Computed values

SevenNet-l3i5+D3(BJ) (machine-learned potential) gives anhydrous copper nitroprusside (FeCuC5N6O) (+1.2% biaxial strain in the (001) plane) (remark: doubtful: it relaxed to a cell whose proportions differ from the given one's by over 8%) an E_strain of -4.617 meV per atom and an average in-plane stress (tensile positive) of -0.204 GPa. rigid-ion Morse (force field) predicts that ilmenite-type zinc metagermanate (space group R-3) (-1.5% biaxial strain in the (11-20) plane) has an E_strain of 5.289 meV per atom and an average in-plane stress (tensile positive) of -5.963 GPa. LDA gives RbCdClBr2 (space group P21/m) (-0.75% biaxial strain in the (001) plane) an E_strain of 0.326 meV per atom and an average in-plane stress (tensile positive) of -0.226 GPa. PET-OMat-S (machine-learned potential) predicts that C54 TiSi2 (space group Fddd) (+1.6% biaxial strain in the (100) plane, other dimensions held) has an E_strain of 7.755 meV per atom and an average in-plane stress (tensile positive) of 5.296 GPa. PET-OMAD-S (machine-learned potential) predicts that Ta4NbW (space group C2/m) (+0.8% biaxial strain in the (010) plane) has an E_strain of 1.179 meV per atom and an average in-plane stress (tensile positive) of 1.410 GPa. PBEsol predicts that ordered Ga0.5Al0.5P0.5Sb0.5 (space group Pmm2) (+3% biaxial strain in the (010) plane, other dimensions held) has an E_strain of 19.80 meV per atom and an average in-plane stress (tensile positive) of 4.141 GPa. GFN1-xTB (tight binding) predicts that ordered Sn0.25Si0.75 (space group Cm) (+1.5% biaxial strain in the (001) plane) has an E_strain of 4.105 meV per atom and an average in-plane stress (tensile positive) of 1.804 GPa. MACE-MPA-0 (machine-learned potential) gives Pd2PtSn (space group P4/mmm) (-1.5% biaxial strain in the (001) plane) an E_strain of 4.823 meV per atom and an average in-plane stress (tensile positive) of -3.155 GPa.